CCSD(T)//ωB97X-D3(BJ) gives the gas-phase dissociative electron attachment e⁻ + imidazole → C3H3N2 (SMILES C1=CN=C[N]1) + H⁻ (remark: not checked against measurements) a thermodynamic threshold (T = 0 K) of 3.35 eV.

ωB97M-V//ωB97X-D3(BJ) gives the gas-phase electron–AlHI collision process yielding the AlH⁺ fragment ion, a neutral I atom and 2 free electrons (remark: not checked against measurements) a thermodynamic threshold (T = 0 K) of 10.19 eV.

ωB97M-V//ωB97X-D3(BJ) gives the electron-impact fragmentation of TeO2F gas into the cation TeO2⁺ and the atomic anion F⁻ (remark: not checked against measurements) a thermodynamic threshold (T = 0 K) of 9.95 eV.

PBE0-D3(BJ)//ωB97X-D3(BJ) predicts that dissociative electron attachment to gas-phase SiClBrI yielding SiBrI⁻ + Cl (remark: not checked against measurements) has a thermodynamic threshold (T = 0 K) of 1.34 eV.